Simulation summary

amorphous 58.8SnO2·17.6In2O3·23.5GeO2
functional: r²SCAN with HSE06's shift
remark: a learned potential made the glass
computed Tauc bandgap E_g: 2.409 eV
refractive index at a wavelength of 633 nm: 2.038

a-Si60N40 (at.%, 2.742 g/cm3)
functional: r²SCAN+rVV10
remark: a learned potential made the glass
c_v (harmonic, 100 K): 0.204 J g⁻¹ K⁻¹
c_v (harmonic, 150 K): 0.366 J g⁻¹ K⁻¹
c_v (harmonic, 200 K): 0.504 J g⁻¹ K⁻¹
c_v (harmonic, 250 K): 0.617 J g⁻¹ K⁻¹
c_v (harmonic, 300 K): 0.707 J g⁻¹ K⁻¹
c_v (harmonic, 400 K): 0.835 J g⁻¹ K⁻¹

a-Hf33.33O66.67, O interstitial
functional: HSE
remark: this method failed its lab check; a learned potential made the glass
SD of the (+1/0) level above E_V over sites: 0.17 eV
SD of the (0/-1) level above E_V over sites: 0.26 eV
SD of the (-1/-2) level above E_V over sites: 0.17 eV
SD of the (0/-2) level above E_V over sites: 0.15 eV

a-Si0.77Y0.23O0.809N0.717
functional: r²SCAN+rVV10
remark: a learned potential made the glass
optical dielectric constant: 3.53
static dielectric constant: 9.78

a-Ge31Sb34Te35
functional: r²SCAN+rVV10
remark: a learned potential made the glass
density: 5.77 g/cc

amorphous Ge48S52
functional: r²SCAN
remark: a learned potential made the glass
static dielectric constant: 17.595

a-Hf16.67Si16.67O66.67, Ge-for-Si substitution, average over sites
functional: r²SCAN
remark: the same calculation in HSE06 failed its lab check; a learned potential made the glass
(+/0) thermodynamic transition level above the valence band edge: 0.07 eV
(0/-) thermodynamic transition level above the valence band edge: 4.12 eV
(-/2-) thermodynamic transition level above the valence band edge: 2.54 eV
(0/2-) thermodynamic transition level above the valence band edge: 3.33 eV

amorphous 56.5HfO2·30.5WO3·13La2O3
functional: r²SCAN+rVV10
remark: a learned potential made the glass
optical dielectric constant: 4.17
static dielectric constant: 20.4

amorphous 61.3ZrO2·22.7Bi2O3·16TiO2
functional: r²SCAN+rVV10
remark: a learned potential made the glass; this method failed its lab check; its conductivities tend to be low
Allen–Feldman thermal conductivity κ_AF at room temperature: 0.736 W m⁻¹ K⁻¹
300 K thermal diffusivity: 0.323 mm²/s

amorphous Zr53Cu20Ni16Ta11
functional: r²SCAN
remark: a learned potential made the glass; not converged
Seebeck coefficient at room temperature: 3.4 uV/K

a-Si40N40O20, Co-for-Si substitution, average over sites
functional: HSE
remark: this method missed its lab check in oxides; a learned potential made the glass; only 3 of 6 sites gave a value
ε_vert(-1→0) − E_VBM: 0.44 eV
vertical charge transition level below the CBM, charge -1 to 0: 4.36 eV

a-Ge18Sb6Se76
functional: r²SCAN+rVV10
remark: a learned potential made the glass
density: 4.34 g/cc

a-In40O60, Pd-for-In substitution, Δμ_Pd = 0 (fcc), Δμ_In = 0 (tetragonal), E_F − E_VBM = 0, site average
functional: r²SCAN
remark: the same calculation in HSE06 failed its lab check; a learned potential made the glass
formation energy E^f[X^q] at q = +1: 2.94 eV
formation energy E^f[X^q] at q = 0: 3.99 eV
formation energy E^f[X^q] at q = -1: 5.31 eV

amorphous Sb25Ag7Ge7Se61
functional: r²SCAN+rVV10
remark: a learned potential made the glass; its conductivities tend to be high
Cahill-Watson-Pohl minimum thermal conductivity at room temperature: 0.27 W m⁻¹ K⁻¹
high-temperature minimum thermal conductivity (Cahill model): 0.27 W m⁻¹ K⁻¹
longitudinal sound velocity v_l: 2.31 km/s
transverse sound velocity: 1.18 km/s

a-Ge13Sb17Te59Se11
functional: r²SCAN+rVV10
remark: a learned potential made the glass
c_v (harmonic, 500 K): 0.216 J g⁻¹ K⁻¹
c_v (harmonic, 600 K): 0.217 J g⁻¹ K⁻¹

a-Si55C45 (2.680 g/cm3)
functional: r²SCAN with HSE06's shift
remark: a learned potential made the glass; this method failed a lab check: refractive index
refractive index at a wavelength of 633 nm: 3.172

W70Si30 amorphous alloy
functional: r²SCAN
remark: a learned potential made the glass
density: 14.976 g/cc
mean coordination number ⟨r⟩: 12.297
average nearest-neighbor bond length: 2.800 Å
energy of formation ΔE_f: 0.148 eV per atom

amorphous Si93Mg7 oxynitride with 82% N
functional: r²SCAN+rVV10
remark: a learned potential made the glass
c_v (harmonic, 100 K): 0.177 J g⁻¹ K⁻¹
c_v (harmonic, 150 K): 0.330 J g⁻¹ K⁻¹
c_v (harmonic, 200 K): 0.472 J g⁻¹ K⁻¹
c_v (harmonic, 250 K): 0.596 J g⁻¹ K⁻¹
c_v (harmonic, 300 K): 0.701 J g⁻¹ K⁻¹
c_v (harmonic, 400 K): 0.859 J g⁻¹ K⁻¹

a-Si0.64Mg0.36O1.017N0.415
functional: r²SCAN+rVV10
remark: a learned potential made the glass
average Mg Born effective charge Z*: 2.07 e
average N Born effective charge Z*: -2.13 e
average O Born effective charge Z*: -1.82 e
average Si Born effective charge Z*: 3.10 e

a-La18.18Si18.18O63.64, C-for-O substitution, average over sites
functional: HSE
remark: this method failed its lab check; a learned potential made the glass
(2+/+) thermodynamic transition level above the valence band edge: 2.52 eV
(2+/+) thermodynamic transition level below the conduction band edge: 3.31 eV
(+/0) thermodynamic transition level above the valence band edge: 3.11 eV
(+/0) thermodynamic transition level below the conduction band edge: 2.72 eV
(0/-) thermodynamic transition level above the valence band edge: 3.38 eV
(0/-) thermodynamic transition level below the conduction band edge: 2.46 eV

a-Ge37Si18Se45
functional: r²SCAN with HSE06's shift
remark: a learned potential made the glass; this method failed a lab check: Tauc gap, between like materials
computed Tauc bandgap E_g: 0.971 eV

amorphous Mo60B40
functional: r²SCAN
remark: a learned potential made the glass; this method failed its lab check
κ_tot at 100 K: 2.18 W m⁻¹ K⁻¹
κ_tot at 150 K: 3.11 W m⁻¹ K⁻¹
κ_tot at 200 K: 3.97 W m⁻¹ K⁻¹
κ_tot at 250 K: 4.81 W m⁻¹ K⁻¹
κ_tot at 400 K: 7.30 W m⁻¹ K⁻¹
κ_tot at 500 K: 9.00 W m⁻¹ K⁻¹

a-Ti33.33O66.67, Ga-for-Ti substitution, average over sites
functional: HSE
remark: this method missed its lab check; a learned potential made the glass; only 3 of 6 sites gave a value
ε_vert(0→-1) − E_VBM: 2.76 eV
vertical charge transition level below the CBM, charge 0 to -1: 1.50 eV

a-Ge16As17Se67
functional: r²SCAN+rVV10
remark: a learned potential made the glass
average As Born effective charge Z*: 1.71 e
average Ge Born effective charge Z*: 2.46 e
average Se Born effective charge Z*: -1.03 e